Simulation summary

CuAl3 (Pm-3m) / GGA-PBEsol (remark: doubtful) / energy of mixing from Cu and Al in the Fm-3m structure: -34.60 meV/atom
CuAl (P4/mmm) / GGA-PBEsol (remark: doubtful: the cell and its end members may not have kept one structure) / energy of mixing from Cu and Al in the Fm-3m structure: -160.0 meV/atom